Calculated properties

r2SCAN with HSE06 band edges gives substitutional fluorine on the nitrogen site in sinoite (Si$_{2}$ON$_{2}$) (growth conditions giving the lowest defect formation energy) a defect formation energy at mid-gap of 3.83 eV.
r2SCAN with HSE06 band edges predicts that substitutional aluminum on the silicon site in barium tetragermanate-type BaSi$_{4}$O$_{9}$ (space group P321) (site at 0 0 0, multiplicity 1, Wyckoff letter a) has an emission bandwidth at room temperature for electron capture by a center of charge 0 of 0.85 eV.
r2SCAN+rVV10 gives the tetragonal ZnCu$_{2}$GeTe$_{4}$ (101) surface (space group I$\bar{4}$) (terminated by Te over Zn and, on the other side, terminated by Cu over Te, Cu, Te and Ge) a surface energy averaged over both terminations of 0.54 J/m^2 and a mean tensile surface stress τ (in-plane average) of 0.1 N/m.
r2SCAN+U gives the (010) surface of BaCr2(P2O7)2 (space group P-1) (ending in half a plane of Ba over O) an energy of occupied surface states above the valence band maximum of 0.82 eV, an empty surface state depth below E$_{C}$ of 1.31 eV and an average surface stress (f$_{xx}$ + f$_{yy}$)/2 (positive in tension) of 0.3 N/m.
r2SCAN meta-GGA gives the gallium–strontium complex (Ga$_\text{Zr}$–Sr$_\text{Zr}$) in m-ZrO$_{2}$ (remark: the host may rearrange around Ga_Zr–Sr_Zr(0); the host may rearrange around Ga_Zr–Sr_Zr(-1)) a (0/-1) thermodynamic transition level above the valence band edge of 0.07 eV.
r2SCAN+rVV10 gives In and S on each other's sites in trigonal In$_{2}$S (space group P31m) (charge: 0) a formation energy of a close antisite pair of 0.84 eV.
r2SCAN with HSE06 band edges predicts that substitutional aluminum on the zirconium site in triclinic TiZr$_{3}$Sr$_{4}$O$_{12}$ (space group P$\bar{1}$) (on the 1b lattice site at 0, 0, 0.5) (remark: further charges may be stable) has an emission bandwidth at room temperature for electron capture by a center of charge 0 of 0.69 eV.
r2SCAN meta-GGA predicts that the tetragonal GaHf$_{2}$ (101) surface (space group I4/mcm) (terminated by Hf over Ga) has a work function of 3.72 eV.
r2SCAN+rVV10 predicts that the triclinic NbS$_{2}$F$_{2}$ (001) surface (space group P$\bar{1}$) (terminated by S over SF$_{2}$, from the bulk band edges) has an ionisation energy of 5.63 eV.
r2SCAN with HSE06 band edges gives substitutional nitrogen on the carbon site in 6H-SiC (space group P6$_{3}$mc) (Wyckoff site 2a, (x, y, z) = (0, 0, 0.37), atomic chemical potentials minimizing the defect formation energy) (remark: further charges may be stable) a defect formation energy at mid-gap of 0.18 eV.
HSE06 hybrid DFT predicts that the carbon–lithium complex (C$_\text{O}$–Li$_\text{i}$) in low quartz (SiO$_{2}$) has a net spin magnetic moment m$_{s}$ at defect charge 0 of 1 μB and a net spin magnetic moment m$_{s}$ at defect charge -1 of 0 μB.
r2SCAN with HSE06 band edges predicts that As on Zr's site in HfZrO4 (space group Cmmm) (in the growth that favours it most) has a formation energy E$_{f}$ of the defect with charge +1 for a Fermi level at the top of the valence band of -1.40 eV, a formation energy E$_{f}$ of the defect with charge 0 for a Fermi level at the top of the valence band of 1.80 eV and a formation energy E$_{f}$ of the defect with charge -1 for a Fermi level at the top of the valence band of 3.98 eV.
HSE06 hybrid DFT predicts that Y on Ca's site next to interstitial F in CaF2 (space group Fm-3m) has a net spin magnetic moment m$_{s}$ at defect charge +1 of 1 μB and a net spin magnetic moment m$_{s}$ at defect charge 0 of 0 μB.
HSE06 hybrid DFT predicts that the titanium–hydrogen complex (Ti$_\text{In}$–H$_\text{i}$) in bixbyite In$_{2}$O$_{3}$ (space group Ia$\bar{3}$) has a binding energy of the complex for Fermi level at the host's own trapped hole's level (isolated defects minus complex) of -0.24 eV, a binding energy of the complex for E$_{F}$ at midgap (isolated defects minus complex) of -0.24 eV, a binding energy of the complex for E$_{F}$ at the CBM (isolated defects minus complex) of -0.24 eV and a binding energy of the complex for neutral pair from neutral constituents (isolated defects minus complex) of -0.24 eV.
HSE06 hybrid DFT predicts that the monoclinic WCoSr$_{2}$O$_{6}$ (001) surface (terminated by O over 2 Sr, from the bulk band edges) has an ionisation energy of 4.26 eV.
r2SCAN meta-GGA predicts that the titanium–fluorine complex (Ti$_\text{Hf}$–F$_\text{i}$) in monoclinic HfO$_{2}$ (remark: the host may rearrange around Ti_Hf–F_i(0); Ti_Hf–F_i can rearrange into a lower defect) has a (0/-1) thermodynamic transition level above the valence band edge of 0.67 eV.
r2SCAN with HSE06 band edges gives a vacant zinc site in orthorhombic ZnMgS$_{2}$ (space group Pmc2$_{1}$) (remark: further charges may be stable) a ZPL of the conduction-band-to-defect transition (initial charge state -1) of 1.98 eV, a Franck–Condon relaxation energy on electron trapping by the -1 charge state of 0.47 eV, a mean phonon energy ħω for electron capture at q = -1 of 33 meV, a lower-bound estimate of the Huang–Rhys parameter S for electron trapping in charge state -1 of 14.3, a classical barrier for electron capture by multiphonon emission at a center of charge -1 of 1.20 eV and an emission maximum assuming radiative electron capture by a center of charge -1 of 1.51 eV.
DD-RSH-CAM predicts that interstitial Ru in B-Ta2O5 (space group C2/c) (remark: further charges may be stable) has a (+4/+3) thermodynamic transition level above the valence band edge of 2.28 eV, a (+4/+3) thermodynamic transition level below the conduction band edge of 3.43 eV, a (+3/+2) thermodynamic transition level above the valence band edge of 2.89 eV, a (+3/+2) thermodynamic transition level below the conduction band edge of 2.82 eV, a (+2/+1) thermodynamic transition level above the valence band edge of 4.79 eV and a (+2/+1) thermodynamic transition level below the conduction band edge of 0.92 eV.
r2SCAN+rVV10 with HSE06 band edges gives substitutional magnesium on the yttrium site in monoclinic In$_{3}$Sc$_{2}$YSe$_{6}$ (space group C2/m) a (0/-1) thermodynamic transition level above the valence band edge of 0.00 eV and a (0/-1) thermodynamic transition level below the conduction band edge of 0.73 eV.
HSE06 hybrid DFT gives a sulfur antisite on the indium site in spinel In$_{5}$AgS$_{8}$ (16e Wyckoff site, (x, y, z) = (0.63, 0.63, 0.63)) (remark: further charges may be stable) a (+1/0) thermodynamic transition level above the valence band edge of 0.94 eV and a (+1/0) thermodynamic transition level below the conduction band edge of 0.01 eV.
r2SCAN meta-GGA gives a random alloy of Zr2Se0.5S0.5 (space group Pnnm) a heat of formation of -1.15 eV/atom.
r2SCAN meta-GGA predicts that monoclinic Lu$_{6}$Ge$_{4}$O$_{17}$ (space group P2/c) has an energy above the convex hull of 14 meV per atom, a cohesive energy per atom of 6.34 eV/atom and a ρ of 7.31 g/cc.
r2SCAN meta-GGA predicts that monoclinic Bi$_{4}$CaO$_{9}$ (space group P2/c) has a cell volume per atom of 14.7 Å^3/atom.
r2SCAN with HSE06 band edges predicts that substitutional chlorine on the oxygen site in monoclinic Nb$_{2}$P$_{4}$O$_{15}$ (space group P2$_{1}$) (site at 0.16 0.21 0.32, multiplicity 2, Wyckoff letter a) (remark: further charges may be stable) has a N$_{unpaired}$ (q = +1) of 0.00 and a N$_{unpaired}$ (q = 0) of 1.